Computed values

With ωB97X-D3(BJ), we obtain for gaseous Pt(OH)(hfac)⁺ (doublet, cation of: (hexafluoroacetylacetonato)(hydroxo)platinum) a Hirshfeld atomic charge of Pt of 0.77 e, a q_Hirshfeld(OH) of 0.05 e, a net Hirshfeld charge on the coordinated hfac of 0.18 e, a Hirshfeld spin density on Pt of 0.49, an unpaired spin population on the hydroxyl ligand from Hirshfeld analysis of 0.43 and a Hirshfeld spin population of the hexafluoroacetylacetonate ligand of 0.08.